Relaxed structures from a DFT study of interstitial H near the interface of SiO2 on Si(110)

They can include metastable forms and reference structures, such as a clean host or a free molecule. Learned potentials proposed many of the starting structures, and made any amorphous part.

A periodic cell (H7O73Si152, charge +1), relaxed in r2SCAN:
232
Lattice="10.8886 0 0 0 11.5491 0 -0.1241 0.8352 31.0585" pbc="T T T"
Si 1.532 4.083 0.544
Si 1.522 0.325 0.597
Si 7.936 2.17 0.632
Si 7.966 6.092 0.638
Si 2.864 6.041 0.685
Si 1.446 7.904 0.653
Si 2.736 9.873 0.697
Si 6.641 0.221 0.845
Si 2.926 2.202 0.785
Si 6.679 4.143 0.845
Si 6.699 8.05 0.848
Si 8.085 9.944 0.794
Si 9.507 2.206 2.438
Si 0.029 4.121 2.438
Si 0.018 0.304 2.476
Si 9.523 6.048 2.45
Si 0 7.966 2.538
Si 9.546 9.915 2.617
Si 4.067 6.051 2.704
Si 3.995 9.892 2.692
Si 5.352 0.255 2.773
Si 4.064 2.213 2.806
Si 5.401 4.131 2.778
Si 5.386 8.004 2.767
Si 1.289 0.291 4.498
Si 8.18 2.204 4.452
Si 1.284 4.136 4.48
Si 8.185 6.052 4.457
Si 1.293 7.974 4.525
Si 6.816 0.278 4.587
Si 2.631 2.214 4.624
Si 6.832 4.132 4.595
Si 2.648 6.055 4.561
Si 6.824 7.98 4.597
Si 2.631 9.906 4.575
Si 8.179 9.907 4.554
Si 10.845 0.285 6.449
Si 9.49 2.206 6.422
Si 10.839 4.136 6.432
Si 9.487 6.061 6.43
Si 5.412 0.287 6.484
Si 4.044 2.214 6.505
Si 5.419 4.134 6.483
Si 4.045 6.054 6.465
Si 5.413 7.981 6.487
Si 10.845 7.98 6.467
Si 4.044 9.909 6.469
Si 9.496 9.908 6.493
Si 1.325 0.284 8.378
Si 6.755 0.287 8.411
Si 2.682 2.213 8.422
Si 8.117 2.21 8.354
Si 1.318 4.136 8.369
Si 6.76 4.135 8.403
Si 2.686 6.058 8.391
Si 8.114 6.063 8.359
Si 1.327 7.984 8.389
Si 6.752 7.985 8.419
Si 2.689 9.909 8.402
Si 8.112 9.91 8.402
Si 5.391 0.289 10.334
Si 10.837 0.284 10.3
Si 9.478 2.208 10.28
Si 5.396 4.134 10.32
Si 10.832 4.139 10.295
Si 4.038 6.059 10.32
Si 9.476 6.067 10.283
Si 5.395 7.988 10.348
Si 10.842 7.989 10.314
Si 4.035 9.911 10.339
Si 9.474 9.911 10.322
Si 4.029 2.213 10.353
Si 8.118 2.204 12.211
Si 1.293 4.144 12.235
Si 6.764 4.134 12.226
Si 2.664 6.058 12.232
Si 8.116 6.07 12.211
Si 1.312 7.989 12.248
Si 1.297 11.831 12.237
Si 2.645 2.214 12.267
Si 6.75 7.995 12.28
Si 2.662 9.92 12.26
Si 8.118 9.916 12.255
Si 6.742 11.838 12.258
Si 9.498 2.189 14.119
Si 5.38 4.115 14.127
Si 4.032 6.055 14.146
Si 9.472 6.088 14.132
Si 3.986 2.225 14.204
Si 10.811 4.138 14.161
Si -0.033 7.99 14.186
Si 5.338 8.009 14.185
Si 3.998 9.928 14.206
Si 9.478 9.9 14.184
Si -0.032 11.824 14.184
Si 5.359 11.855 14.177
Si 7.969 6.118 15.935
Si 8.185 2.173 16.048
Si 6.778 4.099 16.006
Si 1.284 4.191 16.089
Si 2.692 6.056 16.075
Si 1.327 7.987 16.127
Si 8.04 9.886 16.056
Si 6.746 11.845 16.07
Si 1.341 11.854 16.121
Si 2.706 2.254 16.206
Si 6.591 8.024 16.168
Si 2.689 9.918 16.187
Si 9.051 6.408 17.934
Si 9.596 1.996 17.967
Si 5.565 4.166 17.991
Si 4.02 5.962 18.009
Si 10.779 7.921 17.998
Si 9.387 9.838 17.953
Si -0.016 11.611 18.024
Si 5.468 11.803 18.039
Si 4.188 2.238 18.108
Si 0.05 3.894 18.074
Si 5.227 7.946 18.192
Si 3.986 9.992 18.194
O 9.423 4.787 18.531
H 8.109 6.823 18.997
O 6.766 4.33 19.162
H 3.339 2.27 19.338
O 8.621 2.409 19.271
O 3.047 5.82 19.328
O 6.483 11.69 19.331
O 0.951 4.205 19.388
O 8.532 9.992 19.359
O 0.835 11.48 19.421
Si 8.269 3.952 19.558
O 6.021 7.661 19.625
O 3.149 10.282 19.595
Si 1.869 5.245 20.256
Si 0.289 7.876 20.308
Si 7.455 10.797 20.263
Si 1.775 10.597 20.408
O 0.969 6.476 20.782
O 1.123 9.17 20.799
H 9.827 7.935 20.891
O 8.685 4.431 21.001
O 6.632 9.697 21.109
Si 6.074 8.181 21.155
O 8.161 11.806 21.303
O 2.446 4.457 21.514
O 4.596 8.221 21.818
O 1.915 11.425 21.769
O 6.982 7.212 22.102
O 4.942 3.941 22.245
O 3.117 2.043 22.368
Si 3.367 3.63 22.524
O 6.674 2.036 22.637
Si 8.849 4.701 22.59
Si 7.734 0.825 22.759
O 9.254 6.259 22.802
Si 2.077 0.955 22.964
Si 6.132 3.434 23.236
O 9.992 3.742 23.173
O 7.401 4.437 23.273
Si 8.102 7.302 23.296
O 0.72 1.716 23.408
Si 4.416 8.346 23.427
O 9.046 1.304 23.537
O 8.384 8.9 23.466
O 7 11.208 23.57
O 3.155 9.264 23.791
Si 10.221 2.323 23.939
O 4.128 6.859 24.016
O 5.788 8.966 24.044
O 3.015 4.006 24.062
Si 7.197 9.754 24.213
O 2.663 11.763 24.277
O 5.47 3.328 24.723
O 0.758 10.084 24.678
O 7.826 6.832 24.837
H 0.307 9.248 24.814
Si 2.36 10.255 24.801
Si 4.019 3.782 25.326
O 10.13 2.568 25.539
Si 3.638 6.673 25.556
O 2.03 6.895 25.666
O 7.57 9.97 25.766
O 10.302 7.154 25.896
O 9.069 4.883 26.122
O 4.09 5.212 26.088
Si 8.82 6.479 26.078
H 6.596 0.729 26.296
O 3.432 2.644 26.296
O 2.878 10.017 26.318
O 4.383 7.839 26.377
Si 9.474 3.44 26.739
Si 0.812 7.025 26.722
Si 6.751 10.92 26.815
Si 4.073 9.256 27.101
O 5.318 10.251 27.051
O 8.144 2.794 27.41
O 8.149 7.052 27.427
O 1.428 1.315 27.529
O 1.017 8.324 27.645
Si 2.715 2.279 27.694
O 0.839 5.778 27.717
O 10.507 3.562 27.98
O 7.511 10.942 28.238
O 9.912 12.059 28.337
O 2.222 3.651 28.41
O 9.705 9.461 28.489
O 3.756 1.478 28.642
Si 0.821 4.442 28.597
O 3.825 8.848 28.648
O 7.404 4.954 28.699
Si 0.596 12.141 28.716
Si 7.466 3.355 28.776
Si 7.428 6.553 28.782
Si 0.381 9.199 28.83
O 5.941 2.847 28.862
O 5.914 7.131 28.863
O 1.151 10.626 28.891
Si 8.967 10.851 28.882
Si 4.761 7.968 29.644
Si 4.817 2.063 29.709
O 0.741 1.357 30.141
O 8.315 2.916 30.098
O 8.304 6.989 30.088
O 0.593 4.803 30.156
O 0.501 8.516 30.288
O 3.784 6.962 30.456
O 8.883 10.923 30.492
O 5.534 0.897 30.566
O 5.516 8.991 30.641
H 3.561 10.707 30.62
O 4.014 3.047 30.712
H 5.603 5.031 30.767

A periodic cell (H7O73Si152, charge +1), relaxed in r2SCAN:
232
Lattice="10.8886 0 0 0 11.5491 0 -0.1241 0.8352 31.0585" pbc="T T T"
Si 1.526 4.097 0.533
Si 1.503 0.317 0.605
Si 7.927 2.158 0.617
Si 7.96 6.08 0.637
Si 2.867 6.047 0.675
Si 1.439 7.899 0.667
Si 2.726 9.869 0.695
Si 6.631 0.207 0.825
Si 2.908 2.2 0.762
Si 6.673 4.131 0.841
Si 8.072 9.925 0.804
Si 6.691 8.035 0.856
Si 9.505 2.197 2.422
Si 0.031 4.113 2.429
Si 9.523 6.037 2.443
Si 0.015 0.296 2.485
Si -0.004 7.956 2.544
Si 9.546 9.906 2.616
Si 4.074 6.039 2.692
Si 3.994 9.882 2.684
Si 5.348 0.246 2.754
Si 4.054 2.204 2.783
Si 5.401 4.116 2.775
Si 5.383 7.992 2.771
Si 8.186 2.191 4.438
Si 8.189 6.038 4.448
Si 1.296 0.278 4.497
Si 1.29 4.123 4.466
Si 2.655 6.04 4.548
Si 1.3 7.96 4.521
Si 8.182 9.896 4.549
Si 6.82 0.267 4.564
Si 2.637 2.201 4.61
Si 6.838 4.116 4.588
Si 6.831 7.967 4.592
Si 2.636 9.893 4.569
Si 10.855 0.269 6.445
Si 9.501 2.191 6.406
Si 10.85 4.121 6.415
Si 4.06 6.037 6.449
Si 9.498 6.045 6.418
Si 5.425 0.271 6.463
Si 4.059 2.197 6.484
Si 5.433 4.117 6.478
Si 5.426 7.964 6.482
Si 10.855 7.962 6.46
Si 4.057 9.893 6.458
Si 9.508 9.892 6.484
Si 8.135 2.192 8.338
Si 1.338 4.117 8.343
Si 8.131 6.044 8.348
Si 1.346 0.266 8.366
Si 6.775 0.267 8.385
Si 2.701 2.194 8.398
Si 6.777 4.116 8.4
Si 2.706 6.039 8.374
Si 1.347 7.963 8.374
Si 6.771 7.966 8.411
Si 2.706 9.889 8.391
Si 8.132 9.89 8.394
Si 4.054 2.191 10.322
Si 9.506 2.189 10.258
Si -0.028 4.12 10.266
Si 5.416 4.115 10.32
Si 4.06 6.041 10.303
Si 9.501 6.045 10.266
Si -0.018 7.963 10.299
Si 5.419 7.967 10.341
Si 4.057 9.888 10.327
Si 9.511 9.886 10.305
Si -0.023 11.812 10.29
Si 5.414 11.814 10.302
Si 2.676 2.189 12.23
Si 8.144 2.186 12.181
Si 1.329 4.123 12.196
Si 6.788 4.115 12.23
Si 2.697 6.043 12.218
Si 8.147 6.042 12.196
Si 1.334 7.966 12.237
Si 8.156 9.886 12.233
Si 1.327 11.806 12.228
Si 6.792 11.803 12.203
Si 6.786 7.972 12.268
Si 2.695 9.889 12.255
Si 4.066 2.172 14.125
Si 9.518 2.187 14.087
Si -0.02 4.11 14.124
Si 5.413 4.1 14.147
Si 9.501 6.045 14.117
Si 4.084 6.053 14.122
Si 5.413 11.811 14.103
Si -0.022 7.962 14.171
Si 5.413 7.982 14.199
Si 4.037 9.894 14.204
Si 9.501 9.88 14.175
Si -0.026 11.81 14.163
Si 8.202 2.198 16.014
Si 1.463 4.085 15.962
Si 2.727 6.04 16.023
Si 8.071 6.037 15.984
Si 6.777 11.856 16.003
Si 2.788 2.148 16.086
Si 6.768 4.088 16.067
Si 1.331 7.953 16.11
Si 8.039 9.886 16.05
Si 1.325 11.841 16.103
Si 6.685 7.959 16.195
Si 2.679 9.896 16.165
Si 9.497 5.914 17.801
Si 9.504 9.935 17.848
Si 9.605 2.331 17.924
Si 0.175 4.171 17.861
Si 5.477 11.767 17.939
Si 4.144 2.158 18.04
Si 5.45 4.109 18.037
Si 4.004 5.972 17.983
Si 10.727 7.92 17.96
Si -0.044 11.845 18.048
Si 5.266 7.921 18.162
Si 3.99 9.967 18.155
O 8.565 2.765 19.131
O 8.599 5.526 19.138
H 3.246 2.13 19.233
O 6.599 11.596 19.169
O 0.98 4.307 19.312
O 3.039 5.961 19.32
O 6.366 4.159 19.418
O 0.833 11.598 19.417
O 8.654 9.964 19.507
O 3.138 10.314 19.542
O 6.085 7.668 19.598
Si 7.954 4.151 19.723
H 9.026 9.255 20.086
Si 1.871 5.314 20.223
Si 0.327 7.925 20.236
Si 7.398 10.85 20.313
Si 1.779 10.675 20.362
O 1.075 9.263 20.743
O 0.968 6.545 20.788
H 9.829 8.033 20.823
Si 6.065 8.152 21.134
O 6.653 9.68 21.104
O 8.312 4.123 21.271
O 8.065 11.903 21.307
O 2.484 4.525 21.473
O 1.957 11.469 21.739
O 4.588 8.226 21.789
O 6.956 7.192 22.096
O 3.103 2.11 22.363
O 4.947 4.001 22.358
Si 3.354 3.699 22.533
Si 8.741 4.615 22.73
Si 7.697 0.86 22.821
O 6.608 2.037 22.788
O 9.184 6.184 22.777
Si 2.091 0.992 22.948
O 9.98 3.742 23.252
Si 8.087 7.271 23.284
O 0.714 1.706 23.413
Si 6.081 3.443 23.389
Si 4.416 8.345 23.406
O 8.391 8.873 23.415
O 9.046 1.294 23.551
O 7.372 4.4 23.592
O 7.014 11.173 23.563
O 3.179 9.29 23.77
Si 10.225 2.31 23.974
O 4.109 6.865 24.001
O 5.804 8.938 24.012
O 2.933 4.056 24.062
Si 7.214 9.716 24.197
O 2.688 11.785 24.249
O 0.767 10.108 24.612
O 5.345 3.289 24.829
O 7.828 6.857 24.841
H 0.316 9.283 24.802
Si 2.366 10.28 24.771
Si 3.894 3.803 25.357
Si 3.603 6.701 25.541
O 10.132 2.539 25.576
O 2 6.956 25.63
O 7.592 9.92 25.749
O 10.289 7.175 25.911
O 9.083 4.889 26.117
O 4.002 5.238 26.105
Si 8.815 6.484 26.083
H 6.71 0.712 26.281
O 3.261 2.678 26.305
O 2.845 10.027 26.298
O 4.365 7.86 26.356
Si 9.464 3.444 26.747
Si 0.806 7.03 26.718
Si 6.773 10.89 26.785
O 5.298 10.294 26.939
Si 4.066 9.287 27.066
O 8.121 2.803 27.394
O 8.133 7.045 27.428
O 1.363 1.301 27.569
Si 2.642 2.269 27.732
O 0.87 5.745 27.662
O 1.024 8.299 27.678
O 10.47 3.58 28.007
O 7.476 10.847 28.237
O 9.857 12.016 28.343
O 2.174 3.621 28.498
O 9.691 9.412 28.49
O 3.731 1.467 28.624
Si 0.793 4.455 28.612
O 3.858 8.905 28.625
O 7.366 4.952 28.694
Si 0.534 12.116 28.746
O 5.917 2.833 28.836
Si 7.439 3.353 28.762
Si 7.408 6.55 28.781
O 5.9 7.145 28.852
Si 0.364 9.173 28.852
O 1.113 10.61 28.916
Si 8.933 10.79 28.885
Si 4.756 7.995 29.629
Si 4.801 2.046 29.689
O 8.292 2.91 30.079
O 8.288 6.979 30.084
O 0.667 1.33 30.171
O 0.557 4.869 30.155
O 0.481 8.496 30.311
O 3.755 6.995 30.421
O 5.531 0.882 30.54
O 8.859 10.869 30.492
O 5.513 8.993 30.645
H 3.544 10.703 30.612
O 4.008 3.027 30.701
H 5.588 5.031 30.769

A periodic cell (H7O73Si152, charge -1), relaxed in r2SCAN:
232
Lattice="10.8886 0 0 0 11.5491 0 -0.1241 0.8352 31.0585" pbc="T T T"
Si 1.518 4.08 0.537
Si 1.508 0.313 0.61
Si 7.93 2.151 0.622
Si 2.86 6.032 0.685
Si 7.959 6.075 0.658
Si 1.439 7.892 0.659
Si 2.728 9.863 0.695
Si 6.629 0.202 0.823
Si 2.913 2.194 0.769
Si 6.675 4.124 0.849
Si 8.079 9.925 0.807
Si 6.694 8.034 0.861
Si 9.505 2.192 2.426
Si 0.032 4.106 2.432
Si 9.528 6.034 2.449
Si 0.018 0.293 2.484
Si 0.001 7.954 2.54
Si 9.547 9.905 2.619
Si 4.07 6.035 2.695
Si 3.995 9.88 2.683
Si 5.354 0.242 2.755
Si 4.061 2.199 2.785
Si 5.402 4.114 2.778
Si 5.383 7.99 2.767
Si 8.189 2.19 4.441
Si 8.196 6.037 4.449
Si 1.299 0.278 4.495
Si 1.294 4.12 4.466
Si 1.304 7.961 4.519
Si 6.824 0.264 4.567
Si 2.643 2.2 4.61
Si 6.842 4.117 4.587
Si 2.657 6.039 4.551
Si 6.835 7.965 4.58
Si 2.641 9.894 4.569
Si 8.188 9.895 4.551
Si -0.027 0.272 6.441
Si 9.505 2.192 6.407
Si 10.857 4.12 6.414
Si 4.064 6.039 6.447
Si 9.506 6.046 6.415
Si 5.432 0.272 6.468
Si 4.066 2.199 6.482
Si 5.44 4.12 6.477
Si -0.025 7.965 6.459
Si 5.431 7.966 6.463
Si 4.062 9.895 6.455
Si 9.515 9.894 6.481
Si 8.141 2.195 8.34
Si 1.347 4.119 8.339
Si 8.141 6.049 8.342
Si 1.353 0.272 8.36
Si 6.781 0.27 8.391
Si 2.713 2.197 8.395
Si 6.785 4.122 8.396
Si 2.713 6.042 8.372
Si 1.356 7.968 8.374
Si 6.779 7.971 8.381
Si 2.715 9.896 8.389
Si 8.141 9.894 8.389
Si 4.068 2.196 10.316
Si 9.51 2.193 10.259
Si -0.02 4.121 10.259
Si 5.427 4.123 10.314
Si 4.068 6.048 10.296
Si 9.515 6.05 10.257
Si -0.006 7.972 10.3
Si 5.43 7.974 10.297
Si 4.067 9.896 10.322
Si 9.52 9.894 10.297
Si -0.013 11.821 10.282
Si 5.429 11.82 10.315
Si 2.693 2.195 12.221
Si 8.156 2.196 12.191
Si 1.34 4.125 12.185
Si 6.801 4.125 12.221
Si 2.701 6.047 12.209
Si 8.162 6.052 12.181
Si 1.346 7.977 12.241
Si 6.802 7.982 12.198
Si 8.175 9.894 12.224
Si 1.339 11.816 12.215
Si 6.804 11.809 12.225
Si 2.707 9.903 12.252
Si 4.09 2.181 14.112
Si 9.542 2.2 14.092
Si 0.005 4.13 14.119
Si 5.425 4.115 14.134
Si 4.09 6.066 14.102
Si 9.517 6.056 14.101
Si 5.428 7.978 14.094
Si -0.014 11.818 14.145
Si 5.432 11.813 14.139
Si -0.009 7.975 14.177
Si 4.051 9.891 14.197
Si 9.507 9.892 14.174
Si 1.515 4.141 15.943
Si 8.062 6.076 15.938
Si 8.215 2.197 16.018
Si 6.801 4.1 16.038
Si 2.796 6.096 16.05
Si 8.06 9.868 16.038
Si 2.796 2.174 16.057
Si 1.328 7.963 16.132
Si 6.642 7.976 16.078
Si 6.798 11.84 16.053
Si 1.35 11.857 16.073
Si 2.679 9.9 16.157
Si 0.187 4.212 17.815
Si 9.499 5.952 17.761
Si 9.661 2.336 17.906
Si 9.43 9.964 17.933
Si 4.161 2.19 17.995
Si 5.462 4.141 17.989
Si 4.145 6.099 17.996
Si 10.695 7.965 17.974
Si -0.029 11.823 18
Si 5.456 11.769 17.992
Si 4.002 9.94 18.127
Si 5.519 8.064 18.268
H 6.739 8.968 18.48
O 8.656 2.773 19.148
O 8.598 5.524 19.088
H 3.237 2.204 19.172
O 0.997 4.366 19.262
O 3.112 5.959 19.286
O 6.43 11.63 19.322
O 6.397 4.096 19.363
O 8.685 10.168 19.397
O 0.865 11.618 19.375
O 3.124 10.272 19.517
Si 7.976 4.148 19.684
O 5.808 7.367 19.817
Si 1.919 5.353 20.167
Si 7.443 10.765 20.233
Si 0.28 7.927 20.264
Si 1.77 10.661 20.325
O 1.038 9.281 20.743
O 1.05 6.58 20.767
H 9.841 7.926 20.91
O 6.728 9.563 21.055
Si 6.015 8.112 21.208
O 8.285 4.173 21.251
O 8.031 11.827 21.315
O 2.489 4.517 21.425
O 1.962 11.458 21.721
O 4.567 8.374 21.905
O 4.935 3.991 22.345
O 6.829 7.162 22.269
O 3.077 2.111 22.377
Si 3.338 3.703 22.499
Si 8.712 4.617 22.718
Si 7.659 0.819 22.779
O 6.569 2.005 22.762
O 9.136 6.187 22.841
Si 2.064 0.978 22.924
O 9.957 3.738 23.234
O 0.674 1.68 23.387
Si 6.066 3.411 23.362
Si 8.025 7.257 23.355
O 8.99 1.296 23.54
Si 4.396 8.398 23.499
O 8.347 8.851 23.516
O 7.361 4.354 23.597
O 6.979 11.175 23.605
Si 10.185 2.294 23.936
O 3.11 9.27 23.897
O 2.923 4.08 24.036
O 4.111 6.889 24.048
O 5.749 8.989 24.187
Si 7.186 9.736 24.26
O 2.648 11.801 24.26
H 0.302 9.289 24.714
O 5.326 3.273 24.811
O 0.726 10.149 24.762
Si 2.332 10.321 24.842
O 7.774 6.821 24.912
Si 3.88 3.803 25.322
O 10.114 2.527 25.553
Si 3.574 6.688 25.561
O 1.964 6.909 25.637
O 7.6 9.979 25.808
O 10.263 7.167 25.925
O 3.986 5.222 26.11
Si 8.797 6.468 26.111
O 9.082 4.878 26.155
H 6.591 0.723 26.35
O 3.244 2.677 26.279
O 4.277 7.846 26.43
O 2.856 10.109 26.372
Si 9.466 3.418 26.735
Si 0.78 7.023 26.722
Si 6.746 10.904 26.841
Si 4.03 9.286 27.123
O 5.315 10.227 27.055
O 8.125 2.787 27.405
O 8.148 7.041 27.47
O 1.372 1.298 27.566
Si 2.646 2.276 27.71
O 0.827 5.758 27.702
O 1.015 8.303 27.669
O 10.482 3.544 27.995
O 7.476 10.905 28.286
O 9.869 12.03 28.356
O 2.178 3.628 28.481
O 9.686 9.428 28.496
O 3.737 1.48 28.609
Si 0.784 4.441 28.61
O 7.367 4.944 28.714
O 3.811 8.891 28.683
Si 0.548 12.12 28.746
O 5.926 2.83 28.849
Si 7.448 3.345 28.767
Si 7.404 6.543 28.803
Si 0.361 9.175 28.844
O 5.894 7.135 28.869
O 1.114 10.61 28.923
Si 8.942 10.81 28.9
Si 4.747 7.981 29.649
Si 4.799 2.047 29.686
O 8.302 2.903 30.086
O 8.285 6.972 30.106
O 0.689 1.335 30.169
O 0.548 4.829 30.163
O 0.481 8.492 30.302
O 3.77 6.964 30.448
O 5.519 0.881 30.543
O 8.889 10.876 30.51
H 3.542 10.705 30.61
O 4.002 3.029 30.695
O 5.515 8.985 30.652
H 5.598 5.025 30.771

A periodic cell (H7O73Si152, charge -1), relaxed in r2SCAN:
232
Lattice="10.8886 0 0 0 11.5491 0 -0.1241 0.8352 31.0585" pbc="T T T"
Si 1.516 4.084 0.515
Si 1.508 0.31 0.606
Si 7.933 2.15 0.621
Si 7.967 6.076 0.628
Si 2.863 6.033 0.676
Si 1.44 7.891 0.661
Si 2.73 9.861 0.7
Si 6.631 0.203 0.831
Si 2.91 2.195 0.76
Si 6.679 4.126 0.84
Si 8.075 9.922 0.8
Si 6.694 8.028 0.854
Si 9.506 2.192 2.429
Si 0.033 4.107 2.424
Si 9.524 6.034 2.441
Si 0.019 0.291 2.486
Si 0.001 7.952 2.543
Si 9.546 9.902 2.615
Si 4.07 6.032 2.693
Si 3.998 9.877 2.69
Si 5.352 0.244 2.763
Si 4.056 2.202 2.782
Si 5.407 4.114 2.775
Si 5.387 7.986 2.77
Si 8.189 2.189 4.449
Si 1.299 0.276 4.502
Si 1.291 4.12 4.468
Si 8.194 6.036 4.452
Si 1.302 7.959 4.527
Si 6.821 0.265 4.58
Si 2.643 2.2 4.614
Si 6.839 4.115 4.593
Si 2.659 6.037 4.556
Si 6.831 7.964 4.596
Si 2.643 9.891 4.579
Si 8.186 9.893 4.553
Si 9.502 2.19 6.419
Si 10.855 4.12 6.422
Si 9.501 6.046 6.425
Si 5.431 0.271 6.488
Si 10.86 0.269 6.452
Si 4.062 2.198 6.492
Si 5.439 4.118 6.488
Si 4.061 6.038 6.461
Si 5.431 7.965 6.492
Si 10.861 7.964 6.47
Si 4.06 9.893 6.473
Si 9.509 9.892 6.489
Si 1.347 0.268 8.377
Si 6.778 0.268 8.419
Si 2.706 2.196 8.406
Si 8.142 2.193 8.359
Si 1.34 4.119 8.354
Si 6.783 4.119 8.411
Si 2.709 6.042 8.389
Si 8.139 6.049 8.36
Si 1.349 7.967 8.391
Si 6.775 7.969 8.424
Si 2.712 9.894 8.409
Si 8.14 9.892 8.406
Si 4.06 2.194 10.33
Si 9.509 2.19 10.284
Si -0.024 4.124 10.281
Si 5.422 4.12 10.331
Si 4.064 6.046 10.319
Si 9.507 6.053 10.281
Si -0.009 7.973 10.323
Si 4.061 9.895 10.349
Si 9.51 9.892 10.322
Si -0.014 11.815 10.306
Si 5.424 11.818 10.35
Si 5.424 7.973 10.355
Si 2.688 2.194 12.237
Si 8.145 2.187 12.211
Si 1.337 4.13 12.209
Si 6.794 4.121 12.241
Si 2.707 6.052 12.239
Si 8.144 6.057 12.206
Si 1.337 11.812 12.245
Si 1.344 7.978 12.267
Si 6.787 7.988 12.283
Si 2.712 9.899 12.288
Si 8.166 9.895 12.256
Si 6.787 11.805 12.274
Si 4.08 2.176 14.13
Si 9.524 2.182 14.114
Si -0.04 4.128 14.118
Si 4.104 6.07 14.14
Si 9.501 6.067 14.121
Si 5.423 4.109 14.157
Si -0.023 7.984 14.194
Si 5.438 7.999 14.233
Si 4.051 9.906 14.249
Si 9.481 9.89 14.208
Si -0.026 11.8 14.168
Si 5.444 11.823 14.223
Si 1.443 4.121 15.941
Si 2.721 2.171 16.027
Si 2.72 6.069 16.023
Si 8.092 6.063 15.998
Si 8.227 2.183 16.058
Si 6.818 4.092 16.051
Si 1.296 11.836 16.121
Si 1.286 7.952 16.165
Si 6.766 8.031 16.192
Si 2.651 9.888 16.183
Si 8.19 9.92 16.178
Si 6.814 11.826 16.156
Si 9.529 5.938 17.82
Si 0.181 4.184 17.861
Si 4.058 6.004 17.949
Si 4.045 2.245 17.96
Si 9.673 2.302 17.952
Si 5.46 4.117 17.979
Si 10.683 7.969 18.018
Si 5.356 11.871 18.05
Si 5.319 7.958 18.129
Si -0.036 11.771 18.093
Si 3.999 9.972 18.151
Si 9.395 9.964 18.328
O 7.847 10.307 18.932
O 8.611 2.748 19.15
O 8.586 5.506 19.122
H 3.149 2.284 19.154
O 1.035 4.34 19.282
O 3.148 5.932 19.321
O 6.368 4.104 19.369
O 0.991 11.618 19.389
O 6.092 7.669 19.583
O 3.195 10.231 19.585
O 5.993 11.906 19.588
Si 7.952 4.127 19.694
H 9.882 9.914 19.787
Si 1.946 5.322 20.201
Si 7.135 10.944 20.221
Si 0.339 7.905 20.291
Si 1.823 10.63 20.367
O 1.099 6.548 20.814
O 1.154 9.224 20.807
H 9.918 7.889 20.974
Si 6.085 8.18 21.106
O 6.562 9.726 21.132
O 8.008 11.876 21.227
O 8.257 4.129 21.263
O 2.537 4.47 21.436
O 4.608 8.153 21.791
O 1.977 11.433 21.765
O 6.994 7.218 22.071
O 3.155 2.077 22.392
O 4.989 3.98 22.366
Si 3.395 3.674 22.513
Si 7.718 0.818 22.739
Si 8.742 4.595 22.707
O 6.636 2.006 22.808
O 9.199 6.154 22.793
Si 2.127 0.966 22.949
O 9.994 3.712 23.201
Si 8.112 7.269 23.256
O 9.096 1.242 23.446
O 0.757 1.692 23.433
Si 6.116 3.409 23.393
Si 4.455 8.31 23.391
O 8.438 8.862 23.437
O 7.406 4.362 23.618
O 7.063 11.165 23.57
O 3.22 9.262 23.768
Si 10.232 2.279 23.917
H 0.398 9.608 23.929
O 2.964 4.05 24.044
O 4.146 6.842 24.021
O 5.829 8.923 24.019
Si 7.243 9.704 24.181
O 2.7 11.75 24.264
O 0.814 9.899 24.744
O 5.368 3.268 24.837
O 7.82 6.845 24.818
Si 2.398 10.235 24.766
Si 3.913 3.788 25.338
O 10.088 2.51 25.528
Si 3.614 6.677 25.544
O 2.011 6.927 25.624
O 7.595 9.904 25.75
O 10.277 7.129 25.907
O 9.048 4.865 26.107
O 4.011 5.213 26.112
Si 8.799 6.464 26.055
O 3.27 2.662 26.289
O 2.867 10.024 26.306
H 6.676 12.239 26.269
O 4.362 7.83 26.385
Si 9.456 3.421 26.709
Si 0.802 7.034 26.686
Si 6.775 10.87 26.774
O 5.314 10.254 26.981
Si 4.068 9.263 27.075
O 8.131 2.779 27.401
O 8.118 7.024 27.41
O 1.376 1.289 27.564
Si 2.653 2.264 27.713
O 0.877 5.756 27.659
O 1.022 8.291 27.666
O 10.487 3.567 27.955
O 7.488 10.862 28.227
O 9.871 12.013 28.343
O 2.18 3.616 28.478
O 9.692 9.409 28.495
O 3.74 1.468 28.618
Si 0.796 4.452 28.578
O 3.847 8.886 28.639
O 7.378 4.937 28.704
Si 0.549 12.107 28.74
O 5.932 2.823 28.848
Si 7.455 3.339 28.763
Si 7.411 6.538 28.77
Si 0.369 9.162 28.837
O 5.901 7.125 28.86
O 1.121 10.599 28.913
Si 8.94 10.791 28.879
Si 4.756 7.979 29.632
Si 4.804 2.042 29.689
O 8.306 2.898 30.085
O 0.555 4.842 30.134
O 8.292 6.975 30.074
O 0.682 1.32 30.167
O 0.487 8.49 30.302
O 3.764 6.976 30.431
O 5.524 0.878 30.549
O 8.858 10.874 30.487
O 5.516 8.982 30.643
H 3.545 10.698 30.615
O 4.007 3.026 30.696
H 5.596 5.02 30.768
